1. U2In3Sn3 (space group Pmmm): DFT-r2SCAN indium 5p occupation number per atom 1.8, barycentre of the filled part of the In 5p band referenced to the Fermi energy -3.27 eV, tin 5s occupation number per atom 1.3, barycentre of the filled part of the Sn 5s band referenced to the Fermi energy -7.24 eV, tin 5p occupation number per atom 2.4, barycentre of the filled part of the Sn 5p band referenced to the Fermi energy -2.97 eV
2. CsAg2CrCl8 (space group P-1): r2SCAN+U+rVV10 cesium 5p occupation number per atom 6.0, mean energy of the filled cesium 5p states measured from the valence band edge -6.51 eV, silver 4d occupation number per atom 9.5, mean energy of the filled silver 4d states measured from the valence band edge -3.31 eV, chromium 3d occupation number per atom 4.5, mean energy of the filled chromium 3d states measured from the valence band edge -2.31 eV
3. Sr2Pt4SnAs3 (space group P-4m2): DFT-r2SCAN atomic volume 20.8 Å^3/atom
4. Sc3Hf3MnSb2 (space group P-62m): DFT-r2SCAN magnetic moment 0.27 Bohr magnetons per atom
5. Rb3Zn2NiF9 (space group P-3m1): r2SCAN+U Ni quadrupolar coupling magnitude 0.037 MHz, highest Ni NQR frequency 0.019 MHz
6. LaNi4In6 (space group I-42m): DFT-r2SCAN optical absorption per unit volume of a small spherical particle in water between 400 and 700 nm 12 μm²/μm³, optical absorption per unit volume of a small spherical particle in water between 700 and 1350 nm 3.7 μm²/μm³
7. BaCuPaS4 (space group P21/m): DFT-r2SCAN energy separation between the two highest valence bands 0.07 eV
8. BaIn4 (space group I4/mmm): DFT-r2SCAN average Bader volume of Ba 30.4 Å^3, average Bader volume of In 30.3 Å^3
9. Zr4CoGa3 (space group Pmm2): DFT-r2SCAN second-order elastic constant C44 70.0 GPa, second-order elastic constant C55 63.2 GPa, second-order elastic constant C66 123 GPa
10. Na2PbO2 (space group Pbcn): DFT-r2SCAN bulk modulus B0 34 GPa
11. SrCeAgSe2S (space group Cmcm): r2SCAN+rVV10 conduction-band effective mass 1.80 mₑ
12. Ag2Cu2Cl7 (space group C2/m): r2SCAN+rVV10 magnetic moment 0.00 Bohr magnetons per atom